Calculations on SnWS2Se2 (P3m1) with rev-vdW-DF2 (remark: doubtful: it includes the strain energy of another functional's geometry) yield an enthalpy of formation of -0.3 eV per atom.
With DFT (PBE), we obtain for NbW2MoS8 (P3m1) (remark: doubtful: it includes the strain energy of another functional's geometry) an enthalpy of formation of -0.9 eV per atom.